LAK on r2SCAN geometries predicts that a Zn atom (bonded to 4 O at 1.89 to 1.96 Å) in underdense amorphous InGaZnO4 of density 4.75 g/cm³ (pristine structure from quench run 5) (remark: such values missed their lab check; a learned potential made the glass) has a ⁶⁷Zn quadrupolar coupling constant C_Q of 10.0 MHz.
HSE06 on r2SCAN geometries gives a Zn atom (bonded to 4 O; 2.42 Å from the defect) at interstitial H (charge -1; as H on metal; nearest metals In at 1.9 Å, Zn at 1.9 Å, Zn at 2.4 Å, In at 2.5 Å and Ga at 3.2 Å) in amorphous mixed oxide of indium, gallium and zinc in the atomic proportions 5:1:6 (remark: such values missed their lab check; a learned potential made the glass; usually not the lowest form at this charge) a ⁶⁷Zn quadrupolar coupling constant C_Q of 11.3 MHz.
LAK on r2SCAN geometries predicts that a Zn atom (bonded to 5 O at 1.99 to 2.16 Å) in amorphous In-Zn-O with In:Zn = 1:3 (pristine structure from quench run 4) (remark: such values missed their lab check; a learned potential made the glass; the sign means little, as η is near 1) has a ⁶⁷Zn quadrupolar coupling constant C_Q of 15.7 MHz.
LAK on r2SCAN geometries predicts that a Zn atom (bonded to 5 O; 3.91 Å from the defect) at an O vacancy (charge 0; the missing O was bonded to 4 Zn; nearest metals Zn at 1.5 Å, Zn at 1.8 Å, Zn at 2.0 Å, Zn at 2.4 Å and Zn at 3.2 Å) in amorphous In-Zn-O with In:Zn = 1:5 (remark: such values missed their lab check; a learned potential made the glass) has a ⁶⁷Zn quadrupolar coupling constant C_Q of 15.3 MHz.
r2SCAN predicts that a Zn atom (bonded to 3 O; to 4 O without the defect; 1.70 Å from the defect) at an O vacancy (charge 0; the missing O was bonded to 2 In and 2 Zn; nearest metals Zn at 1.7 Å, In at 2.0 Å, Zn at 2.3 Å, In at 2.5 Å and In at 3.2 Å) in amorphous mixed oxide of indium, gallium and zinc in the atomic proportions 3:1:2 (remark: such values missed their lab check; a learned potential made the glass; it may ionize in a larger cell) has a ⁶⁷Zn quadrupolar coupling constant C_Q of 21.5 MHz and an EFG tensor asymmetry of 0.43.
HSE06 on r2SCAN geometries gives a Zn atom (bonded to 4 O; 3.24 Å from the defect) at an O vacancy (charge 0; the missing O was bonded to 1 In, 1 Ga and 1 Zn; nearest metals Zn at 1.7 Å, In at 2.0 Å, Ga at 2.6 Å, Zn at 3.2 Å and Ga at 3.6 Å) in amorphous mixed oxide of indium, gallium and zinc in the atomic proportions 1:3:2 (remark: such values missed their lab check; a learned potential made the glass) a ⁶⁷Zn quadrupolar coupling constant C_Q of 25.8 MHz.
LAK on r2SCAN geometries gives a Zn atom (bonded to 4 O at 1.91 to 2.10 Å) in amorphous mixed oxide of indium, gallium and zinc in the atomic proportions 5:1:3 (pristine structure from quench run 3) (remark: such values missed their lab check; a learned potential made the glass) a ⁶⁷Zn quadrupolar coupling constant C_Q of 34.8 MHz.
r2SCAN predicts that a Zn atom (bonded to 4 O; 2.88 Å from the defect) at an O vacancy (charge 0; the missing O was bonded to 2 Ga and 2 Zn; nearest metals Ga at 1.4 Å, Ga at 1.6 Å, Zn at 2.3 Å, Zn at 2.8 Å and Zn at 2.9 Å) in amorphous Ga-Zn-O with Ga:Zn = 1:1 (remark: such values missed their lab check; a learned potential made the glass) has a ⁶⁷Zn quadrupolar coupling constant C_Q of 28.7 MHz and an EFG tensor asymmetry of 0.85.